Calculated properties

Mg2MnPuO6 in R3, no. 146 by r2SCAN+U → formation energy -2.74 eV per atom
RbLiSrI4 in P21/m by r2SCAN+rVV10 → formation energy -1.70 eV per atom
La2Ru3B5 in C2, no. 5 by r2SCAN meta-GGA → formation energy -0.56 eV per atom
ThMgIr2H6 in R-3m, no. 166 by r2SCAN meta-GGA → formation energy -0.54 eV per atom
MgPd2Au2 in C2/m, no. 12 by r2SCAN meta-GGA → formation energy -0.43 eV per atom
LaCoCuGe2 in I-4m2, no. 119 by r2SCAN meta-GGA → formation energy -0.55 eV per atom
Sr2Ge2Si in C2/m, no. 12 by r2SCAN meta-GGA → formation energy -0.53 eV per atom
Na4PbSi2Te6 in C2 by r2SCAN+rVV10 → formation energy -0.71 eV per atom
Pd5B in Cm, no. 8 by r2SCAN meta-GGA → formation energy -0.15 eV per atom
CaTmAgTe3 in P21/m by r2SCAN+rVV10 → formation energy -1.34 eV per atom
Cs2RbAcCl6 in C2/m, no. 12 by r2SCAN+rVV10 → formation energy -2.54 eV per atom
CoPtO4 in Fdd2, no. 43 by r2SCAN+U → formation energy -0.84 eV per atom